Calculated properties

MgCdSTe (space group R3m), Ag substituting for Cd (next to 1 S and 3 Te), 1 in 8; WC (remark: doubtful: the moment doesn't fit the electron count, so bands are partly filled on this k-mesh); net spin magnetisation per cell 0.556 Bohr magnetons; maximum site-projected spin moment 0.131 Bohr magnetons
ScMnPt2 (space group I4/mmm), (100) surface, 8.2 Å film; TM (remark: doubtful: it includes the strain energy of another functional's geometry); surface energy 2.01 J m-2
In2SSi (space group P-4m2); PBE0+SOC; bulk modulus K 56 GPa
Fe-Pd-Zn compound FePd6Zn5 (space group C2/m), (1 0 0) surface plane, 19.6 Å thick layer; r2SCAN+rVV10; surface energy 1.64 J m-2
B-Nb2O5; revTPSS; theoretical largest gap near EF 2.776 eV; theoretical HOMO-LUMO energy gap ΔEHL 2.776 eV [observed: Nb2O5 (U3O8 type): band gap 3.3 eV]
beta-MoO4Zn, phosphorus-on-oxygen substitution (PO) (3-fold site), 1/32 substitution; DFT-r2SCAN; a-axis lattice constant 4.649 Å; b-axis length 5.847 Å; lattice constant c 4.952 Å; mean distance between the dopant and its 3 nearest neighbours 2.128 Å; atomic volume change ΔΩ/Ω0 2.794 %
cesium platinum hydride (Cs2PtH4) (space group P42/mnm); DFT-r2SCAN; a-axis lattice constant 6.201 Å; lattice constant c 8.759 Å
KAgSe (space group P4/nmm); DFT-r2SCAN; bulk modulus K 32 GPa
yttrium nickel germanide (Y2NiGe) (space group P21/m), (0 1 0) surface plane, 8.2 Å thick layer; DFT (LDA); theoretical E_gap 0.00 eV
NiPS (space group P21/c), (0 0 1) surface plane, 10.9 Å thick layer; DFT-HSE06; work function Φ 5.27 eV
Br5PRb2 (space group I4mm), (1 0 0) surface plane, 11.6 Å thick layer; DFT-HSE06; theoretical E_gap 3.10 eV
calcium gold antimonide (Ca2Au6Sb) (space group P-3m1); SevenNet-l3i5 (machine-learned potential) (remark: without LO-TO splitting); highest Γ-point phonon frequency 153 cm-1
Mg3HgZn4Te8 (space group P3m1), neutral Zn vacancy (site 1 of 4), 48-atom cell, from the pure elements; AM05 (remark: doubtful: it includes the strain energy of another functional's geometry); defect formation energy 2.51 eV
ordered Sn0.5Ge3.5C (space group I-4m2); DFT (LDA); DOS near EF (about ±0.4 eV) 0.232 states/eV per atom
γ-AlTi, magnesium-on-aluminum substitution (MgAl), 25% Mg doping; PBEsol+DMFT; largest persistent d-electron local moment in the paramagnet 0.389 Bohr magnetons; largest instantaneous d-shell magnetic moment 1.703 Bohr magnetons
BaSr2AlO (space group Pmmm), neutral Sr vacancy, 30-atom cell; DFT-r2SCAN; mean outward relaxation of the nearest neighbours around the defect 0.109 Å; largest displacement magnitude among host-lattice atoms 0.330 Å
tantalum germanide (Ta3Ge2) (space group P4/mbm), (1 0 0) surface plane, 6.8 Å thick layer; DFT-r2SCAN; DOS near EF (about ±0.2 eV) 0.855 states/eV per atom
Fe-Al compound FeAl2 (space group Fddd), rhodium-on-iron substitution (RhFe), 1/16 substitution; DFT-r2SCAN (remark: doubtful); a-axis lattice constant 4.655 Å; b-axis length 7.826 Å; lattice constant c 8.639 Å; mean distance between the dopant and its 10 nearest neighbours 2.624 Å; atomic volume change ΔΩ/Ω0 4.579 %
rubidium beryllium phosphide (Rb4BeP2) (space group R-3m), (11-20) surface plane, 8.6 Å thick layer; DFT-r2SCAN; electron affinity (EA) 1.94 eV
BaSiTe3 (space group P-1), (1 0 0) surface plane, 22.6 Å thick layer; SCAN+rVV10; electron affinity (EA) 3.43 eV
Y2Zr2O7 (space group C2/m), (010) surface, 4.7 Å film; DFT-HSE06; surface energy 1.31 J m-2
MgFe4Sn6 (space group I-42m), (100) surface, 9.8 Å film; DFT-r2SCAN; theoretical E_gap 0.00 eV
InSiTe3 (space group P-31m), manganese-on-tellurium substitution (MnTe), 1/18 substitution; r2SCAN+D3(BJ) (remark: doubtful: the moment doesn't fit the electron count, so bands are partly filled on this k-mesh); net spin magnetisation per cell 3.25 Bohr magnetons; maximum site-projected spin moment 4.082 Bohr magnetons
Ag-Ga compound Ag4Ga3 (space group Cm); DFT-HSE06; theoretical E_gap 0.00 eV
AgIn3Sb2Te2 (space group P-4m2); N12; modulus of rigidity (Hill average) 17.71 GPa; Young's modulus (Voigt–Reuss–Hill average) 46.25 GPa; c11 68.21 GPa; c12 19.62 GPa; c13 31.81 GPa
Ca3Ag3As2Sb (space group P-62m), (10-10) surface, 6.2 Å film; DFT-r2SCAN; surface energy 0.99 J m-2
Mn-Ir-Ni-Ga compound Mn2IrNi3Ga2 (space group P-4m2), gold-on-nickel substitution (AuNi) (site 2 of 3), 1/12 substitution; DFT-PBEsol; DOS near EF (about ±0.4 eV) 0.579 states/eV per atom; spin polarization near the Fermi level 14.36 %; net spin magnetisation per cell 31.74 Bohr magnetons; maximum site-projected spin moment 3.306 Bohr magnetons
gold indium tin antimonide (Au4InSn2Sb) (space group Pmm2); PET-OMat-S (machine-learned potential); volume per atom 22.7 A^3/atom
Ta2AgAl3 (space group P63/mmc), (10-10) surface, 13.4 Å film; DFT-HSE06; work function Φ 4.26 eV
zirconium iron nickel germanide (Zr3Fe3NiGe2) (space group P31m); HISS; DOS near EF (about ±0.4 eV) 0.278 states/eV per atom; spin polarization near the Fermi level 11.75 %; maximum site-projected spin moment 3.260 Bohr magnetons
magnesium cadmium mercury telluride (MgCd3Hg4Te8) (space group Pm), bismuth-on-mercury substitution (BiHg) (site 1 of 4), 1/8 substitution; DFT-PBEsol (remark: doubtful); energy of substitution 1.15 eV
BCMo2Ta (space group Pmc21); TM; DOS near EF (about ±0.4 eV) 0.512 states/eV per atom